Calculated properties

| Formula | Symmetry | System | Theory | Remark | Result |
|---|---|---|---|---|---|
| H-terminated Si(110) (one H per top Si atom) with 3.2 HCl per nm² adsorbed | - | reaction HCl(g) → HCl(surface, split or whole), surface unit cell of 1.25 nm² | HSE06//r²SCAN+rVV10 | r2SCAN+rVV10 missed its lab check on metals; a rebuilt layer, which a real surface needn't reach | cumulative average reaction energy up to this coverage, starting from zero -0.53 eV; mean ΔE_rxn from 2.4 nm⁻² up to this coverage -0.55 eV |
| adjacent Ta_Mo–O_S complex in free-standing monolayer 2H-MoS2 | - | - | dielectric-dependent range-separated hybrid r²SCAN | a charge is only barely stable; such values missed their lab check | charge-state transition level (+/0) referenced to the VBM 0.12 eV; donor ionization energy (+/0) 2.64 eV; Fermi-level position of the +1/0 charge-state transition, with the vacuum level as zero -6.54 eV |
| β-MoSi2 | - | phosphorus interstitial defect (P_i) | HSE06 | an unsure finite-size correction; a lower state may be missing; this method missed its lab check | charge-state transition level (+/-) referenced to the VBM 0.12 eV; charge-state transition level (+/-) under the CBM 0.42 eV |
| bare Ni(111) surface | - | ordered monolayer of the alcohol C10H5F17O (R-OH → RO* + ½ H2, R = 1H,1H,2H,2H-perfluorodecyl), 1-molecule cell, 2.4 molecules/nm² | optB88-vdW on rev-vdW-DF2 geometries | this kind of calculation missed its lab check; such changes were mostly too negative; noisy by about 0.05 eV | coating-induced work function change -0.74 eV |
| monoclinic ZrO2 | - | hydrogen–calcium complex (H_i–Ca_Zr), charge -1, atom: O with 1 H at 0.99 Å, 2 Zr at 2.11 to 2.25 Å and 1 Ca at 2.31 Å, 1.0 Å from the defect | HSE06 ΔSCF on r²SCAN geometries | such values missed their lab check | O 1s core-level shift relative to the same site in the perfect crystal 1.41 eV; O 1s core-level shift with respect to the site-averaged pristine bulk value 1.16 eV |
| (100)-oriented orthorhombic Hf0.5Zr0.5O2 on amorphous SiO2 | - | O atom (bonded to 1 Si at 1.63 Å, 1 Hf at 2.08 Å and 1 Zr at 2.34 Å; 3.2 Å from the defect's centre; at the interface) at an O vacancy with added F (charge 0; spin moment 1 μB; 0.7 Å into the orthorhombic Hf0.5Zr0.5O2 from the interface) in a stack | PBEsol ΔSCF on HSE06 geometries | atoms' shifts narrowly missed their lab check; one small model of the interface; the alloy is an ordered stand-in | O 1s binding-energy shift excluding final-state screening, vs. the same atom with no defect 0.18 eV; final-state contribution to the O 1s core-level shift relative to the same atom without the defect -0.17 eV |
| O-vacancy defect in a-Al-Sn-Zn-O of metal composition Al:Sn:Zn = 1:2:4 (atomic) | - | mean across sites, EF at CBM, reservoir ½O2 | HSE06 (relaxed in HSE06) | a learned potential made the glass; not checked against measurements | formation energy at charge +2 3.92 eV; formation energy at charge 0 3.26 eV |
| amorphous oxide with a metal composition of In:Ga:Zn = 2:3:1 | - | Ga atom (bonded to 4 O; 2.86 Å from the defect) at interstitial H (charge +1; as a hydroxyl; nearest metals Ga at 2.3 Å, Ga at 2.5 Å, Ga at 2.5 Å, Ga at 2.9 Å and Zn at 3.0 Å) | r²SCAN | such values missed their lab check; a learned potential made the glass; includes a lasting rearrangement of the glass | NQCC C_Q for Ga-71 -24.7 MHz; EFG asymmetry parameter η 0.62 |
| vapor-phase conversion of IrH(CO)3 into IrH(C2H5)I(CO)3 via CH3CH2I oxidative addition | - | - | CCSD(T)//ωB97X-D3(BJ) | the same calculation in ωB97M-V missed its lab check on transition metals' reaction enthalpies | ΔH of reaction at 298 K -123.9 kJ mol⁻¹ |
| ZrN | Fm-3m | in shear on (001) along [100], other stresses relaxed | RPBE | the same calculation in r2SCAN missed its lab check | ideal shear strength τ_max (first peak of true stress vs. strain) 28.5 GPa |
| β-Si3N4(0001) with NH2 and NH coverages of 6.0 and 6.0 nm⁻² | - | band of the symmetric Si-Cl stretch of Cl bonded to Si (mixed with the skeletal bend at SiH bonded to two Cl and N; one mode per cell) at the reacting site after the step N-H* + SiHCl3 → N-SiHCl2* + HCl, 1.5 nm² supercell | rev-vdW-DF2 | the product may have lower forms | mean length of the bonds involved in the stretch 2.082 Å |
| Al(CH3)2Cl on Al/Ni-terminated NiAl(110) with preadsorbed acac (2.4 nm⁻²) | - | 1.64 nm² cell, acac: acetylacetonate | r²SCAN+rVV10//rev-vdW-DF2 | the same calculation in rev-vdW-DF2 missed its lab check on clean surfaces | adsorption energy E_ads (negative = bound) -1.24 eV |
| ordered Hf0.5Zr0.5O2 | Pc | fluorine–aluminum complex (F_O–Al_Hf), polar orthorhombic phase, Hf and Zr in alternate (001) planes, charge -1, spin 1/2, on the O site with 2 Hf and 1 Zr at a mean 2.11 Å, about C1 symmetry, nucleus: O with 2 Zr at 2.13 to 2.18 Å and 2 Hf at 2.13 to 2.29 Å, 2.18 Å from the atom with the most spin | HSE06 | - | isotropic hyperfine interaction with the oxygen-17 nucleus -8.80 MHz; uniaxial hyperfine constant b of the oxygen-17 nucleus (A∥ = a + 2b) -5.68 MHz; ¹⁷O quadrupolar coupling constant CQ 1.06 MHz; EFG asymmetry parameter η 0.88; atomic spin population (Voronoi partitioning) 0.071 electrons; atomic s spin population ρs (PAW sphere) 0.001 electrons |
| α-cristobalite SiO2(101) with 4.9 single silanols per nm² | - | reaction Mg-O-H* + Zr(NMe2)4 → Mg-O-Zr(NMe2)3* + HNMe2 (next cycle's ligand exchange; following O-H* + MgCp2 → O-Mg(C5H5)* + CpH and then O-Mg(C5H5)* + H2O → O-Mg(OH)* + CpH; the grafted Mg is bonded to two O and one OH of the surface), 1.63 nm² cell | HSE06-D3(BJ)//r²SCAN+rVV10 with a ωB97M-V cluster correction | not checked against measurements; the starting surface has a lower form | E(separated products) − E(separated reactants) -1.60 eV; reaction energy from isolated reactants to adsorbed products (before desorption) -2.90 eV; desorption energy of the gas-phase product 1.30 eV |
| C diffusion along the Σ11 (113)[1-10] symmetric tilt grain boundary in fcc Au | - | - | r²SCAN | this method missed its lab check | interstitial C migration energy along [1-10] 0.60 eV; interstitial C migration energy along [33-2] 0.79 eV |
| (-111)-oriented monoclinic HfO2 after surface hydroxylation (2.3 × 10¹⁴ terminal and 2.3 × 10¹⁴ bridging OH groups/cm²) | - | In atom (in C2H6In; bonded to 2 C, and to 2 O of the surface) of the adsorbed product of the step O-H* + InMe3 → O-InMe2* + CH4, adsorption density 0.76 nm⁻² | HSE06 ΔSCF on r²SCAN+rVV10 geometries | its lab check passed, but had no case like this; its calibration, in a metal, may not carry over; the product may have lower forms | BE(In 3d5/2) relative to E_vac of the surface prior to adsorption (single-line experimental calibration) 449.60 eV |
| cubic Dy2O3 | - | platinum interstitial defect (Pt_i) | r²SCAN | - | nearest-neighbor Pt-O distance (charge state +4) 2.07 Å; nearest-neighbor Pt-O distance (charge state 0) 1.97 Å; nearest-neighbor Pt-Dy distance (charge state -2) 2.53 Å |
| amorphous Ga2O3 | - | O atom (neighbours Ga at 1.82 Å (which has 4 O), Ga at 1.94 Å (5 O), Ga at 1.98 Å (6 O); 2.28 Å from the defect) at an O vacancy (charge +2; the missing O was bonded to 3 Ga; nearest metals Ga at 2.1 Å, Ga at 2.1 Å, Ga at 2.2 Å, Ga at 3.1 Å and Ga at 3.1 Å) | LAK on r²SCAN geometries | such values missed their lab check; a learned potential made the glass | ¹⁷O quadrupolar coupling constant C_Q 3.57 MHz; EFG asymmetry parameter η 0.59 |
| protonolysis reaction Al(CH3)2I(g) + HI(g) → Al(CH3)I2(g) + CH4(g) | - | - | transition-state theory with Eckart tunneling on CCSD(T)//ωB97X-D3(BJ) | the same calculation in ωB97M-V missed its lab check on rates; its basis overbinds saddles with such heavy atoms, so the barrier is probably too low | log10 k at 100 °C (high-pressure limit, k in cm³ molecule⁻¹ s⁻¹) -16.1; log10 k at 200 °C (high-pressure limit, k in cm³ molecule⁻¹ s⁻¹) -15.5; log10 k at 300 °C (high-pressure limit, k in cm³ molecule⁻¹ s⁻¹) -15.1; log10 k at 400 °C (high-pressure limit, k in cm³ molecule⁻¹ s⁻¹) -14.7 |
| the transition state of the gas-phase protolysis MnCp2 + CH3SH → Mn(CH3S)Cp + CpH | - | sextet path | ωB97X-D3(BJ) | - | incipient H–C bond distance 1.40 Å; forming-bond H-C Mayer BO 0.43 |
| amorphous In-Ga oxide (In:Ga = 1:5) | - | O atom (bonded to 2 Ga; 2.84 Å from the defect) at an O vacancy holding two H (charge 0; as two H on metals; the missing O was bonded to 1 In and 2 Ga; nearest metals Ga at 1.6 Å, Ga at 2.1 Å, In at 2.4 Å, Ga at 3.2 Å and Ga at 3.6 Å) | HSE06 on r²SCAN geometries | such values missed their lab check; a learned potential made the glass | ¹⁷O quadrupolar coupling constant C_Q -5.16 MHz |
| BAs | F-43m | Au_B at the B core of the 90° Shockley partial dislocation, Burgers vector 1/6⟨112⟩, line along ⟨110⟩, glide plane (111), core structure: glide set, with the double-period reconstruction, one defect per 13.5 Å of line | r²SCAN | this method missed its lab check in Si | defect–dislocation interaction energy, attraction counted as positive, Fermi energy 0.11 eV above the valence band edge 2.47 eV; defect–dislocation interaction energy, attraction counted as positive, Fermi energy 0.54 eV above the valence band edge 2.20 eV |
| amorphous oxide with a metal composition of In:Ga:Zn = 2:1:2 | - | O atom (bonded to 3 In; 2.85 Å from the defect) at an O vacancy holding one H (charge -1; as H on metal; the missing O was bonded to 3 In and 1 Ga; nearest metals Ga at 1.8 Å, In at 2.2 Å, In at 2.4 Å, In at 2.5 Å and Ga at 3.4 Å) | r²SCAN | not checked against measurements; a learned potential made the glass; it may ionize in a larger cell; metals trap two of the electrons, and in HSE06 such forms are almost never as stable as charge +1; without the cell's charged background, about 0.2 eV higher per unit of positive charge; with the core hole its sign may differ | initial-state ΔBE(O 1s) vs. the O mean in the defect-free film -0.82 eV; initial-state O 1s core-level binding energy shift relative to the same atom in the defect-free structure -0.07 eV |
| α-PdCl2(110) | - | reaction Pd(CH3CN)* + CH3CN(g) → Pd(CH3CN)2* at a top Pd atom (originally bonded to 4 Cl), surface unit cell of 1.55 nm² | rev-vdW-DF2//r²SCAN+rVV10 | not checked against measurements; a state may be metastable | ΔE_uptake of the ligand -0.61 eV |
| the reaction CH3OH* → CH3* + OH* on Ir(111) precovered with 9.7 O per nm² | - | 1.03 nm² cell | harmonic transition-state theory on RPBE//rev-vdW-DF2 | the layer rearranges into a higher form than its reference, and a lower one may exist; the barrier may be too high, as the path starts above the reactants' lowest state; the search may have missed a lower arrangement of the layer; the reactant is unbound in this method, so this means little | log10(kf/s⁻¹) at 200 °C -11.4; log10(kf/s⁻¹) at 300 °C -7.1; log10(kf/s⁻¹) at 400 °C -4.0 |
| bare rutile SnO2(110) | - | ordered monolayer of the phosphonic acid C12H27O3P (R-PO(OH)2 → RPO3H* + H*, R = dodecyl, H* on a surface anion), 2.33 molecules per nm², 1 per cell | rev-vdW-DF2 | this kind of calculation missed its lab check; sensitive to the slab's thickness; protons moved, so the layer isn't quite the equation's product | adlayer thickness from the outermost atom of the uncoated surface to that of the adsorbates, disregarding hydrogen 8.2 Å |
| 4H-SiC | - | fluorine–magnesium complex (F_i–Mg_Si), 4H polytype, charge -1, C1 but nearly Cs symmetry, local vibrational mode: the 2nd highest of 6 found about its light atoms, mostly of atoms other than the defect's F and Mg | r²SCAN | the structure changed as it relaxed; further local modes may be missing; may lie within the host's longitudinal optical band | vibrational frequency in the harmonic approximation 995 cm-1; harmonic wavenumber for ¹²C → ¹³C isotopic substitution at a site 2.08 Å from the Mg atom of the defect 976 cm-1 |
| interstitially incorporated Zn in H-containing amorphous SiOCN (11% H) | - | net charge 0, mean of per-cell minimum-energy sites | r²SCAN+rVV10 on r²SCAN geometries | not checked against measurements; the glass is a bond-switching model | E_sol vs. bulk Zn 0.43 eV; insertion energy relative to an isolated Zn atom -1.26 eV |
| near-interface hydrogen interstitial in SiO2/Si(001) model 2 | - | depth 7.0 Å into Si measured from interface 2, 2 Si neighbours bonded at charge +1, 1 Si at charge -1, Fermi energy at the Si VBM, H2-molecule reference | HSE06 | one site in one model; not checked against measurements | formation energy of the defect with charge q = +1 0.84 eV; formation energy of the defect with charge q = 0 1.69 eV |
| B2H6 on an otherwise clean Cu(100) surface | - | 0.99 intact molecules per nm² | r²SCAN+rVV10 | - | surface deformation energy 0.04 eV; E_def(adsorbate) 0.07 eV; interaction energy between the distorted adsorbate and distorted surface -0.55 eV; ΔEc,nl on adsorption (nonlocal dispersion term) -0.23 eV |
| gas-phase reaction Ru(C2H5)Cp(CO) + Si(NH2)(OSiH3)3 → RuH(NHSi(OSiH3)3)(C2H5)Cp(CO) | - | second reactant: a molecular model of an amino group on oxide; surface modeled: silicon oxynitride | ωB97X-D3(BJ) | - | Hirshfeld partial charge on the Ru atom of the first reactant 0.29 e; d(H–N) of the reacting bond in the second reactant 1.01 Å; Mayer's bond order for the reacting hydrogen-nitrogen bond in the second-listed reactant 0.93 |
| amorphous oxide with a metal composition of In:Ga:Zn = 4:1:1 | - | O atom (bonded to 3 In and 1 Ga; 3.70 Å from the defect) at interstitial H (charge +1; as a hydroxyl; nearest metals In at 2.4 Å, In at 2.6 Å, In at 2.7 Å, Ga at 2.8 Å and Ga at 2.8 Å) | r²SCAN | not checked against measurements; a learned potential made the glass; includes a lasting rearrangement of the glass; without the cell's charged background, about 0.2 eV higher per unit of positive charge; with the core hole its sign may differ | initial-state ΔBE(O 1s) vs. the O mean in the defect-free film 0.06 eV; initial-state O 1s core-level binding energy shift relative to the same atom in the defect-free structure -0.19 eV |